WSSe, free-standing 2D crystal, in-plane strain: +0.75%, biaxial by HSE06 hybrid DFT -> computed band gap 2.23 eV
CaCl2 in Pnnm, on the lattice of CaBr2 by PW91 -> computed band gap 5.20 eV [expt.: unstrained CaCl2 (Pnnm): band gap 10.5 eV (single crystal, XPS and quantum yield)]
BiSbTe₃ in C2/m, monoclinic by r²SCAN+D3(BJ)-ATM -> computed band gap 0.17 eV
GeSiN2O in P21, +1% uniaxial strain along [010] by revTPSS -> computed band gap 3.83 eV